CaScB$_{12}$ in P4/mmm, no. 123 was studied in DFT-r2SCAN, where its mean atoms-in-molecules (AIM) basin volume for Ca equals 12.9 Å^3, its mean atoms-in-molecules (AIM) basin volume for Sc equals 12.5 Å^3 and its mean atoms-in-molecules (AIM) basin volume for B equals 9.3 Å^3.
Within r2SCAN+rVV10, Ba$_2$CuAs$_3$ in Fmmm, no. 69 is found to have a mean atoms-in-molecules (AIM) basin volume for Ba of 27.2 Å^3, a mean atoms-in-molecules (AIM) basin volume for Cu of 18.2 Å^3 and a mean atoms-in-molecules (AIM) basin volume for As of 29.6 Å^3.
Within r2SCAN+rVV10, Ag2MgAlTe4 in I-4 is found to have a mean atoms-in-molecules (AIM) basin volume for Ag of 24.9 Å^3, a mean atoms-in-molecules (AIM) basin volume for Mg of 7.7 Å^3, a mean atoms-in-molecules (AIM) basin volume for Al of 8.6 Å^3 and a mean atoms-in-molecules (AIM) basin volume for Te of 45.9 Å^3.
K$_3$Hg$_2$CdF$_9$ in P$\bar{3}$m1, no. 164 was studied in DFT-r2SCAN, where its mean atoms-in-molecules (AIM) basin volume for K equals 22.2 Å^3, its mean atoms-in-molecules (AIM) basin volume for Hg equals 17.6 Å^3, its mean atoms-in-molecules (AIM) basin volume for Cd equals 13.9 Å^3 and its mean atoms-in-molecules (AIM) basin volume for F equals 16.9 Å^3.